Relaxed structures from a DFT study of these cases:
- an N vacancy with added 2 H near the interface of Al2SiO5 on GaN(0001)
- an N vacancy near the interface of Al2SiO5 on GaN(0001)

They can include metastable forms and reference structures, such as a clean host or a free molecule. Learned potentials proposed many of the starting structures, and made any amorphous part.

A periodic cell (Al30Ga75H6N74O76Si15, charge -1), relaxed in r2SCAN:
276
Lattice="11.4785 0 0 -0.4415 11.47 0 0.5053 -0.5656 23.5528" pbc="T T T"
N 3.562 0.936 0.027
N 7.21 8.615 0.046
N 0.971 10.149 0.039
N 0.442 1.676 0.059
N 2.672 3.978 0.082
N 8.047 5.566 0.079
N 10.259 7.86 0.066
N 9.353 10.883 0.076
Ga 8.433 0.738 0.508
Ga 5.357 1.508 0.503
Ga 3.612 7.547 0.548
Ga 10.659 3.019 0.646
Ga 7.544 3.745 0.552
Ga 4.482 4.532 0.587
Ga 1.392 5.312 0.629
Ga 9.849 6.016 0.613
Ga 6.666 6.838 0.633
Ga 5.821 9.842 0.575
Ga 2.793 10.568 0.598
Ga 2.218 2.206 0.69
Ga 0.562 8.344 0.662
Ga 8.908 9.093 0.728
Ga -0.359 11.39 0.718
N 8.435 0.701 2.483
N 5.364 1.46 2.477
N 7.563 3.754 2.514
N 4.482 4.516 2.55
N 3.587 7.578 2.537
N 5.814 9.897 2.534
N 2.259 2.208 2.609
N 10.653 2.996 2.585
N 1.396 5.313 2.574
N 9.793 6.054 2.566
N 6.689 6.827 2.585
N 0.531 8.348 2.589
N 8.912 9.114 2.64
N 2.727 10.632 2.553
N -0.38 11.387 2.629
Ga 6.677 0.204 3.187
Ga 3.612 0.938 3.204
Ga 0.49 1.712 3.242
Ga 8.874 2.482 3.178
Ga 5.798 3.241 3.173
Ga 2.72 4.017 3.19
Ga 11.112 4.782 3.212
Ga 8.012 5.54 3.186
Ga 4.914 6.304 3.186
Ga 1.854 7.078 3.239
Ga 10.241 7.831 3.236
Ga 7.12 8.611 3.219
Ga 4.047 9.358 3.195
Ga 0.974 10.131 3.244
Ga 9.315 10.912 3.233
N 6.671 0.204 5.143
N 3.587 0.95 5.15
N 8.878 2.477 5.127
N 5.792 3.242 5.125
N 2.711 4.018 5.134
N 8.01 5.54 5.138
N 4.911 6.31 5.14
N 0.485 1.705 5.175
N 11.11 4.774 5.151
N 1.837 7.081 5.176
N 10.229 7.845 5.176
N 7.114 8.617 5.166
N 4.033 9.375 5.152
N 0.954 10.137 5.182
N 9.32 10.906 5.172
Ga 11.535 -0.082 5.833
Ga 8.435 0.705 5.809
Ga 5.335 1.473 5.819
Ga 2.26 2.236 5.78
Ga 10.642 2.992 5.78
Ga 7.554 3.75 5.774
Ga 4.475 4.524 5.782
Ga 1.398 5.29 5.795
Ga 9.783 6.049 5.775
Ga 6.674 6.821 5.777
Ga 3.607 7.593 5.813
Ga 0.521 8.358 5.832
Ga 8.884 9.115 5.805
Ga 5.785 9.891 5.821
Ga 2.716 10.646 5.856
N 2.203 2.27 7.705
N 10.636 2.995 7.722
N 7.556 3.75 7.718
N 4.466 4.525 7.73
N 1.397 5.298 7.736
N 9.796 6.045 7.709
N 6.674 6.823 7.722
N 11.523 -0.096 7.788
N 8.442 0.701 7.752
N 5.297 1.485 7.757
N 3.609 7.592 7.754
N 0.525 8.362 7.771
N 8.885 9.106 7.753
N 5.776 9.899 7.774
N 2.7 10.65 7.803
Ga 0.471 1.708 8.346
Ga 11.119 4.767 8.349
Ga 8.017 5.548 8.306
Ga 6.644 0.241 8.389
Ga 8.885 2.487 8.377
Ga 5.781 3.253 8.399
Ga 2.707 4.01 8.373
Ga 4.913 6.299 8.395
Ga 1.852 7.076 8.391
Ga 10.233 7.832 8.357
Ga 7.106 8.611 8.384
Ga 9.305 10.881 8.433
Ga 3.481 1.017 8.538
Ga 4.01 9.37 8.474
Ga 0.96 10.136 8.509
N 8.069 5.58 10.228
N 6.709 0.268 10.307
N 0.317 1.642 10.302
N 8.916 2.501 10.335
N 5.876 3.341 10.332
N 2.759 4.155 10.334
N 11.152 4.748 10.305
N 4.95 6.268 10.339
N 1.868 7.06 10.324
N 10.237 7.784 10.287
N 7.105 8.602 10.326
N 4.062 9.248 10.424
N 9.274 10.847 10.412
N 0.869 10.039 10.479
H 1.25 1.892 10.622
H 2.54 3.272 10.796
Ga 9.813 6.03 10.85
Ga 7.619 3.839 10.866
Ga 6.709 6.803 10.882
Ga 0.497 8.257 10.942
Ga 5.802 9.933 10.94
Ga 11.475 -0.155 11.041
Ga 8.444 0.719 10.992
Ga 3.284 1.053 10.982
Ga 10.641 3.02 10.992
Ga 4.541 4.533 11.046
Ga 1.393 5.337 10.978
Ga 8.876 9.016 11.008
Ga 5.515 1.577 11.142
Ga 3.639 7.474 11.113
Ga 2.755 10.304 11.442
O 2.325 2.075 12.485
H 9.026 8.654 12.491
O 6.043 10.46 12.637
O 7.755 3.887 12.713
O 9.853 5.727 12.712
O 6.857 6.405 12.667
O 0.925 8.146 12.762
O 11.202 0.327 12.893
O 8.538 1.123 12.872
O 11.139 3.138 12.865
O 4.185 4.114 12.873
O 1.184 5.429 12.877
O 3.586 6.889 12.854
O 5.772 1.96 13.004
O 3.37 9.681 13.133
Al 0.777 1.768 13.366
Al 3.995 2.157 13.438
Al 7.389 2.349 13.515
Al 11.147 4.806 13.507
Al 8.254 5.494 13.504
Al 2.164 6.624 13.791
Al 9.652 0.16 13.903
O 8.192 10.116 14.028
Si 6.495 10.106 14.105
Si 0.56 8.804 14.194
O 3.626 0.672 14.287
Al 6.33 7.016 14.263
Si 4.264 4.7 14.407
Si 2.939 10.58 14.377
O 10.506 8.83 14.537
O 1.315 10.207 14.478
O 8.117 7.028 14.627
O 5.988 8.65 14.571
O 5.543 5.553 14.822
O 8.822 4.515 14.867
Al 8.828 8.625 14.859
O 0.978 1.769 15.05
O 4.058 3.158 15.055
O 2.951 5.459 15.098
O 1.204 7.538 15.09
O 6.547 -0.309 15.23
O 7.472 2.326 15.207
O 11.229 5.256 15.29
O 9.974 0.664 15.516
O 3.575 10.262 15.912
Si 9.799 4.767 16.05
Al 0.118 6.779 16.427
O 8.578 9.199 16.438
Al 1.041 0.843 16.451
Si 6.764 2.417 16.597
Al 5.616 -0.37 16.668
Al 3.668 2.434 16.702
O 5.356 1.541 16.781
O 10.12 3.372 16.872
O 0.762 10.622 16.909
Al 9.51 1.333 17
O 1.762 3.543 17.016
Al 2.774 5.064 16.952
O 9.707 6.123 16.975
O 2.71 1.009 17.158
O 6.663 3.881 17.214
O 1.471 6.208 17.424
O 11.17 8.175 17.397
Al 2.65 10.686 17.403
O 7.808 1.569 17.594
Al 0.24 3.247 17.749
O 4.051 3.917 17.68
O 3.891 6.636 17.682
O 6.706 6.794 17.734
O 6.525 10.132 17.801
O 11.33 1.401 17.874
Si 8.137 9.693 17.854
Si 0.398 9.447 17.98
O 9.387 -0.301 18.233
Al 8.43 6.745 18.226
O 2.033 9.087 18.202
O 4.203 10.878 18.252
Al 2.417 7.353 18.446
Si 5.312 6.918 18.52
Al 5.587 4.101 18.566
O 8.444 8.441 18.85
Al 10.767 0.157 19.246
O 11.307 4.116 19.203
Al 5.42 10.085 19.237
O 11.25 10.195 19.233
O 8.807 5.32 19.279
O 4.946 8.322 19.274
Al 7.534 1.734 19.421
O 9.156 2.559 19.486
O 5.371 5.594 19.538
O 6.187 2.828 19.627
Si 9.742 4.107 19.685
O 7.084 0.088 19.994
O 2.049 6.976 20.044
O 10.671 0.911 20.9
O 5.329 10.03 21.095
O 1.735 -0.356 21.303
O 1.399 2.576 21.303
O 10.095 3.841 21.315
O 2.307 4.737 21.301
O 9.369 7.299 21.306
O 6.332 7.501 21.342
O 7.642 1.995 21.354
O 4.587 2.624 21.404
O 2.906 9.052 21.36
O 8.021 9.853 21.355
Al 9.419 2.157 21.538
Si 6.216 2.947 21.519
O 6.674 4.489 21.497
Al 5.643 5.883 21.505
O 0.274 6.044 21.472
Si 2.391 6.367 21.49
O 4.028 6.688 21.494
Al 4.584 8.443 21.538
O 0.208 8.662 21.456
Si 6.738 10.802 21.497
Al 0.442 4.246 21.562
Al 7.909 8.136 21.699
Al 0.813 1.001 21.761
Al 3.029 3.217 21.792
Si 1.499 9.604 21.818
Si 10.854 7.328 21.865
H 4.017 0.369 22.559
H 8.513 5.015 22.611
H 9.857 10.241 22.61
N 7.155 -0.331 23.261
N 9.442 1.943 23.431
N 6.285 2.705 23.417
N 2.292 6.538 23.367
N 11.67 4.183 23.507
N 5.448 5.729 23.526
N 4.605 8.748 23.496

A periodic cell (Al30Ga75H6N74O76Si15, charge -1), relaxed in r2SCAN:
276
Lattice="11.4785 0 0 -0.4415 11.47 0 0.5053 -0.5656 23.5528" pbc="T T T"
N 3.568 0.935 0.025
N 7.214 8.615 0.047
N 0.975 10.149 0.037
N 0.447 1.674 0.056
N 2.676 3.977 0.084
N 8.053 5.567 0.075
N 10.262 7.86 0.066
N 9.358 10.883 0.075
Ga 8.439 0.739 0.507
Ga 5.363 1.507 0.502
Ga 10.665 3.016 0.649
Ga 7.552 3.746 0.551
Ga 4.487 4.532 0.588
Ga 1.399 5.312 0.635
Ga 9.853 6.019 0.619
Ga 6.672 6.837 0.636
Ga 3.616 7.547 0.554
Ga 5.825 9.841 0.579
Ga 2.797 10.568 0.601
Ga 2.224 2.204 0.69
Ga 0.566 8.345 0.664
Ga 8.912 9.094 0.731
Ga -0.354 11.389 0.719
N 8.443 0.702 2.482
N 5.372 1.461 2.474
N 7.571 3.758 2.511
N 4.489 4.519 2.547
N 3.592 7.579 2.538
N 5.819 9.897 2.535
N 2.266 2.207 2.606
N 10.661 2.997 2.584
N 1.401 5.316 2.574
N 9.799 6.057 2.568
N 6.696 6.829 2.585
N 0.537 8.35 2.59
N 8.918 9.116 2.642
N 2.732 10.632 2.553
N -0.374 11.388 2.629
Ga 6.685 0.204 3.185
Ga 3.619 0.939 3.202
Ga 0.497 1.713 3.244
Ga 8.882 2.484 3.178
Ga 5.806 3.244 3.17
Ga 2.727 4.018 3.189
Ga 11.118 4.784 3.214
Ga 8.018 5.543 3.189
Ga 4.92 6.307 3.19
Ga 1.86 7.079 3.243
Ga 10.248 7.834 3.241
Ga 7.127 8.612 3.223
Ga 4.052 9.359 3.199
Ga 0.981 10.132 3.249
Ga 9.323 10.913 3.237
N 6.683 0.203 5.141
N 3.598 0.951 5.144
N 8.887 2.481 5.125
N 5.801 3.248 5.117
N 2.717 4.02 5.126
N 11.116 4.777 5.148
N 8.016 5.549 5.139
N 4.918 6.317 5.14
N 0.493 1.707 5.172
N 1.844 7.083 5.177
N 10.237 7.851 5.18
N 7.122 8.62 5.169
N 4.04 9.377 5.154
N 0.963 10.14 5.186
N 9.33 10.908 5.176
Ga 11.546 -0.076 5.838
Ga 8.445 0.709 5.806
Ga 5.346 1.477 5.807
Ga 2.271 2.24 5.78
Ga 10.653 2.996 5.78
Ga 7.563 3.758 5.768
Ga 4.478 4.529 5.779
Ga 1.407 5.289 5.8
Ga 9.792 6.053 5.777
Ga 6.678 6.827 5.787
Ga 3.612 7.596 5.822
Ga 0.532 8.359 5.839
Ga 8.89 9.118 5.813
Ga 5.792 9.892 5.821
Ga 2.725 10.651 5.859
N 5.321 1.492 7.741
N 2.22 2.267 7.691
N 10.647 2.998 7.72
N 7.572 3.764 7.711
N 4.475 4.531 7.713
N 1.401 5.296 7.728
N 9.804 6.053 7.71
N 6.678 6.836 7.734
N 11.536 -0.088 7.795
N 8.453 0.707 7.753
N 3.613 7.597 7.762
N 0.537 8.363 7.776
N 8.889 9.113 7.764
N 5.782 9.901 7.776
N 2.711 10.655 7.805
Ga 0.495 1.721 8.348
Ga 8.025 5.564 8.305
Ga 6.656 0.239 8.37
Ga 8.896 2.498 8.366
Ga 5.791 3.271 8.363
Ga 2.715 4.007 8.429
Ga 11.131 4.772 8.35
Ga 4.91 6.296 8.403
Ga 1.859 7.061 8.407
Ga 10.245 7.838 8.358
Ga 7.108 8.621 8.404
Ga 9.319 10.889 8.432
Ga 3.501 1.027 8.53
Ga 4.014 9.373 8.482
Ga 0.971 10.137 8.508
N 8.073 5.603 10.229
N 6.7 0.279 10.302
N 0.343 1.676 10.31
N 8.907 2.518 10.331
N 5.881 3.362 10.306
N 2.741 4.018 10.32
N 11.149 4.756 10.304
N 4.945 6.262 10.347
N 1.867 7.033 10.339
N 10.246 7.8 10.288
N 7.099 8.63 10.363
N 4.052 9.278 10.44
N 9.288 10.872 10.414
N 0.878 10.04 10.484
H 1.238 2.081 10.6
Ga 7.612 3.863 10.838
Ga 9.828 6.042 10.843
Ga 1.464 5.226 10.946
Ga 6.692 6.807 10.882
Ga 0.519 8.244 10.945
Ga 11.503 -0.126 11.036
Ga 8.449 0.74 10.969
Ga 3.193 1.192 10.981
Ga 5.454 1.61 10.977
Ga 10.636 3.036 10.977
Ga 4.435 4.484 10.981
Ga 8.894 9.031 11.007
Ga 5.785 9.958 10.97
Ga 3.63 7.472 11.114
Ga 2.736 10.383 11.418
H 9.069 8.669 12.489
O 2.259 2.074 12.577
O 7.696 3.907 12.699
O 9.843 5.733 12.712
O 6.859 6.421 12.669
O 5.956 10.589 12.689
O 0.93 8.133 12.778
O 11.187 0.313 12.898
O 8.552 1.126 12.872
O 11.081 3.135 12.877
O 4.265 4.031 12.89
O 1.191 5.412 12.866
O 3.596 6.872 12.864
O 5.846 1.781 13.069
O 3.35 9.697 13.107
H 5.883 0.799 13.201
Al 0.71 1.772 13.396
Al 3.867 2.195 13.45
Al 7.507 2.399 13.542
Al 11.152 4.813 13.482
Al 8.245 5.517 13.495
Al 2.144 6.63 13.765
Al 9.647 0.125 13.891
O 8.156 10.093 13.989
Si 6.475 10.1 14.116
Si 0.558 8.811 14.2
O 3.7 0.661 14.275
Al 6.31 7.008 14.257
Si 4.262 4.691 14.406
Si 2.941 10.576 14.369
O 5.941 8.645 14.516
O 10.499 8.878 14.531
O 1.317 10.216 14.483
O 8.101 7.035 14.636
O 5.54 5.542 14.827
Al 8.827 8.624 14.847
O 8.785 4.504 14.85
O 0.927 1.748 15.08
O 4.027 3.151 15.074
O 2.946 5.454 15.088
O 1.181 7.533 15.097
O 6.542 -0.317 15.249
O 7.437 2.322 15.22
O 11.21 5.241 15.274
O 9.915 0.641 15.505
O 3.569 10.255 15.91
Si 9.779 4.748 16.027
Al 0.107 6.756 16.428
O 8.547 9.224 16.41
Al 1.029 0.807 16.465
Si 6.74 2.413 16.617
Al 5.599 -0.367 16.686
Al 3.624 2.439 16.729
O 5.334 1.539 16.796
O 10.108 3.344 16.832
Al 2.779 5.061 16.943
O 0.748 10.589 16.91
Al 9.493 1.316 16.998
O 1.781 3.518 16.999
O 9.691 6.101 16.959
O 2.696 0.983 17.159
O 6.651 3.881 17.222
O 1.465 6.188 17.421
O 11.151 8.148 17.404
Al 2.638 10.659 17.405
O 7.792 1.56 17.598
Al 11.714 3.229 17.703
O 4.043 3.917 17.697
O 3.886 6.63 17.678
O 6.698 6.785 17.728
Si 8.124 9.69 17.843
O 6.511 10.131 17.805
O 11.319 1.383 17.863
Si 0.382 9.42 17.987
O 9.377 -0.307 18.229
Al 8.423 6.728 18.219
O 2.019 9.064 18.205
O 4.186 10.864 18.259
Al 2.409 7.333 18.447
Si 5.308 6.913 18.519
Al 5.581 4.1 18.579
O 8.444 8.432 18.823
O 11.299 4.113 19.142
Al 10.757 0.146 19.247
Al 5.411 10.078 19.244
O 11.233 10.179 19.232
O 8.807 5.311 19.274
O 4.944 8.317 19.27
Al 7.534 1.733 19.428
O 9.159 2.551 19.472
O 5.368 5.595 19.542
O 6.186 2.825 19.63
Si 9.753 4.098 19.664
O 7.08 0.089 19.998
O 2.05 6.966 20.047
O 10.674 0.906 20.897
O 5.329 10.025 21.097
O 1.735 -0.361 21.295
O 1.402 2.575 21.305
O 10.12 3.831 21.292
O 2.31 4.735 21.308
O 9.371 7.299 21.303
O 6.334 7.501 21.343
O 8.022 9.847 21.346
O 7.652 2.002 21.351
O 4.591 2.622 21.406
O 2.907 9.048 21.358
Al 9.428 2.156 21.536
Si 6.22 2.947 21.524
O 6.676 4.49 21.495
Al 5.646 5.883 21.512
O 0.273 6.038 21.473
Si 2.396 6.365 21.496
O 4.031 6.687 21.496
Al 4.585 8.441 21.547
O 0.213 8.658 21.454
Si 6.739 10.797 21.498
Al 0.45 4.245 21.587
Al 7.912 8.133 21.705
Al 0.817 0.998 21.759
Al 3.034 3.215 21.795
Si 1.502 9.602 21.818
Si 10.855 7.326 21.865
H 4.024 0.367 22.557
H 8.519 5.019 22.608
H 9.863 10.239 22.609
N 7.161 -0.332 23.259
N 9.449 1.944 23.427
N 6.292 2.705 23.416
N 2.295 6.538 23.368
N 11.674 4.183 23.516
N 5.452 5.73 23.526
N 4.608 8.747 23.499

A periodic cell (Al30Ga75H6N74O76Si15, charge +5), relaxed in r2SCAN:
276
Lattice="11.4785 0 0 -0.4415 11.47 0 0.5053 -0.5656 23.5528" pbc="T T T"
N 3.575 0.939 0.05
N 0.457 1.681 0.104
N 2.672 3.98 0.095
N 8.044 5.555 0.077
N 10.256 7.849 0.063
N 7.213 8.606 0.075
N 0.969 10.145 0.053
N 9.363 10.876 0.101
Ga 5.371 1.506 0.501
Ga 3.589 7.548 0.528
Ga 8.453 0.715 0.554
Ga 7.549 3.753 0.587
Ga 4.48 4.53 0.581
Ga 1.385 5.321 0.612
Ga 9.845 6.015 0.609
Ga 6.665 6.828 0.635
Ga 5.819 9.826 0.579
Ga 2.79 10.568 0.598
Ga 2.235 2.209 0.706
Ga 10.688 3.026 0.69
Ga 0.559 8.336 0.653
Ga 8.92 9.082 0.736
Ga -0.35 11.385 0.732
N 8.456 0.689 2.525
N 5.382 1.453 2.503
N 7.578 3.748 2.547
N 3.593 7.566 2.542
N 5.826 9.883 2.547
N 2.28 2.199 2.648
N 10.672 2.99 2.629
N 4.495 4.505 2.561
N 1.401 5.304 2.58
N 9.801 6.042 2.577
N 6.701 6.812 2.596
N 0.536 8.336 2.599
N 2.738 10.627 2.584
N 8.926 9.103 2.658
N -0.368 11.383 2.657
Ga 6.7 0.182 3.172
Ga 3.631 0.93 3.195
Ga 0.505 1.703 3.244
Ga 8.892 2.473 3.186
Ga 5.815 3.24 3.163
Ga 2.729 4.018 3.174
Ga 11.123 4.78 3.216
Ga 8.025 5.536 3.187
Ga 4.926 6.299 3.167
Ga 1.861 7.069 3.223
Ga 10.25 7.816 3.229
Ga 7.136 8.594 3.204
Ga 4.063 9.337 3.165
Ga 0.976 10.114 3.224
Ga 9.332 10.894 3.238
N 5.824 3.239 5.143
N 4.936 6.298 5.15
N 6.714 0.17 5.157
N 3.618 0.933 5.24
N 0.508 1.695 5.213
N 8.904 2.463 5.16
N 2.728 4.01 5.16
N 11.126 4.76 5.175
N 8.027 5.531 5.16
N 1.852 7.069 5.192
N 10.239 7.826 5.196
N 7.135 8.597 5.173
N 4.066 9.344 5.158
N 0.959 10.115 5.197
N 9.345 10.889 5.199
Ga 5.428 1.463 5.732
Ga 2.261 2.247 5.736
Ga 4.5 4.522 5.748
Ga 11.549 -0.093 5.814
Ga 8.473 0.69 5.801
Ga 10.662 2.985 5.782
Ga 7.593 3.748 5.762
Ga 1.405 5.284 5.777
Ga 9.796 6.031 5.768
Ga 6.698 6.811 5.77
Ga 3.627 7.564 5.787
Ga 0.524 8.33 5.808
Ga 8.896 9.097 5.792
Ga 5.819 9.857 5.795
Ga 2.728 10.57 5.755
N 7.595 3.732 7.743
N 4.501 4.519 7.729
N 1.415 5.274 7.75
N 9.813 6.013 7.726
N 11.545 -0.102 7.813
N 8.475 0.684 7.782
N 5.404 1.454 7.765
N 2.269 2.225 7.81
N 10.681 2.969 7.763
N 6.702 6.816 7.752
N 3.63 7.576 7.766
N 0.533 8.344 7.79
N 8.89 9.096 7.767
N 5.809 9.859 7.791
N 2.72 10.592 7.825
Ga 3.617 0.931 7.932
Ga 5.824 3.266 8.323
Ga 2.752 4.038 8.34
Ga 8.038 5.538 8.31
Ga 10.218 7.804 8.32
Ga 6.722 0.157 8.37
Ga 0.482 1.681 8.373
Ga 8.922 2.47 8.375
Ga 11.135 4.753 8.356
Ga 4.948 6.298 8.371
Ga 1.869 7.056 8.357
Ga 7.141 8.584 8.419
Ga 4.07 9.325 8.43
Ga 0.938 10.113 8.423
Ga 9.326 10.855 8.418
N 10.211 7.773 10.248
N 6.719 0.167 10.348
N 5.81 3.262 10.3
N 2.771 4.035 10.349
N 11.174 4.726 10.345
N 8.051 5.545 10.255
N 1.881 7.057 10.308
N 0.486 1.655 10.394
N 8.942 2.474 10.377
N 4.95 6.278 10.353
N 7.124 8.593 10.429
N 9.297 10.844 10.419
N 4.068 9.303 10.463
N 0.902 10.117 10.524
O 3.634 0.879 10.78
Ga 2.144 2.365 10.844
Ga 5.574 1.509 10.92
Ga 7.616 3.805 10.86
Ga 9.812 6.01 10.868
Ga 6.722 6.775 10.943
Ga 0.463 8.23 10.874
Ga 8.478 0.701 10.995
Ga 10.678 2.994 11.015
Ga 4.536 4.542 10.973
Ga 1.422 5.324 10.959
Ga 11.434 -0.1 11.085
Ga 3.622 7.471 11.081
Ga 8.928 9.006 11.05
Ga 5.838 9.874 11.066
Ga 2.659 10.319 11.102
H 3.512 0.842 11.758
O 0.391 7.772 12.634
H 9.25 8.79 12.552
O 2.356 2.059 12.717
O 7.545 3.813 12.707
O 9.793 5.561 12.704
O 6.81 6.384 12.733
O 5.444 1.768 12.795
O 8.31 1.032 12.893
O 4.257 4.225 12.919
O 1.326 5.292 12.88
O 3.52 7.204 12.881
O 5.593 10.332 12.854
O 11.053 0.351 12.951
O 11.228 3.066 12.988
O 3.013 10.903 13.039
H 4.012 10.681 13.156
Al 7.141 2.266 13.437
Al 3.95 2.491 13.394
Al 0.705 1.638 13.496
Al 11.201 4.797 13.479
Al 8.191 5.402 13.549
Al 2.303 6.464 13.825
Al 9.471 0.2 14.005
O 0.883 9.883 13.977
Si 0.355 8.376 14.092
O 8.083 10.057 14.055
Si 6.374 10.052 14.266
Al 6.35 7.004 14.359
Si 4.415 4.656 14.52
Si 2.052 10.824 14.503
O 8.089 6.996 14.681
O 1.699 0.817 14.801
O 5.932 8.599 14.765
O 8.72 4.463 14.932
O 5.674 5.486 14.94
O 1.355 7.423 14.987
O 10.526 8.11 14.968
Al 8.812 8.55 14.985
O 7.006 2.477 15.082
O 4.046 3.084 15.053
O 3.11 5.443 15.12
O 11.209 5.223 15.216
O 6.487 -0.291 15.338
O 9.898 0.928 15.51
O 3.103 10.431 15.603
Si 9.794 4.769 16.022
Al 11.527 6.794 16.341
O 8.824 9.447 16.424
Si 6.614 2.573 16.587
O 1.617 2.805 16.648
O 0.471 10.639 16.648
Al 1.206 0.917 16.686
Al 3.544 2.412 16.849
O 10.169 3.375 16.805
O 5.254 1.696 16.875
O 9.765 6.145 16.945
Al 6.322 -0.007 17.026
Al 3.064 5.417 16.96
Al 9.535 1.415 17.168
O 6.627 3.99 17.277
O 1.461 5.997 17.287
O 2.832 0.848 17.415
O 7.601 1.423 17.427
Al 3.05 10.674 17.356
O 3.853 6.851 17.648
O 0.22 8.052 17.617
Al 0.262 3.214 17.684
O 3.896 3.991 17.66
O 6.723 6.877 17.798
O 11.361 1.407 17.939
Si 0.529 9.615 17.888
Si 8.396 9.709 17.918
O 6.801 10.103 17.928
O 2.186 9.323 18.122
O 4.576 10.892 18.116
O 9.459 -0.215 18.309
Al 8.458 6.694 18.266
Al 2.041 7.45 18.342
Si 5.295 6.999 18.545
Al 5.52 4.124 18.633
O 8.73 8.386 18.768
O 9.165 2.507 19.073
O 11.359 4.103 19.106
O 8.83 5.233 19.214
O 11.359 10.273 19.171
Al 10.847 0.208 19.322
O 4.996 8.38 19.328
Al 5.591 10.05 19.297
Al 7.552 1.77 19.462
O 5.263 5.636 19.494
O 6.161 2.809 19.596
Si 9.779 4.01 19.556
O 2.027 6.994 19.96
O 7.136 0.132 20.056
O 10.668 0.941 20.959
O 5.347 10.062 21.125
O 10.118 3.721 21.177
O 1.705 -0.354 21.325
O 7.753 2.153 21.282
O 1.416 2.581 21.312
O 2.309 4.748 21.27
O 9.348 7.25 21.311
O 8.02 9.807 21.333
O 4.605 2.66 21.41
O 6.634 4.536 21.447
O 0.284 6.042 21.45
Si 2.353 6.389 21.429
O 6.319 7.505 21.36
O 2.882 9.057 21.355
Si 6.229 2.989 21.536
O 3.992 6.718 21.479
Al 4.562 8.47 21.527
O 0.183 8.665 21.455
Si 6.77 10.788 21.541
Al 0.453 4.235 21.55
Al 5.597 5.913 21.552
Al 9.47 2.132 21.706
Al 7.905 8.1 21.741
Al 0.838 1.02 21.809
Al 3.04 3.239 21.797
Si 1.477 9.604 21.825
Si 10.841 7.318 21.855
H 4.025 0.372 22.581
H 8.499 5.006 22.608
H 9.871 10.235 22.634
N 7.191 -0.325 23.284
N 6.311 2.705 23.408
N 2.279 6.535 23.356
N 9.45 1.937 23.534
N 11.654 4.175 23.494
N 5.437 5.73 23.539
N 4.6 8.754 23.504
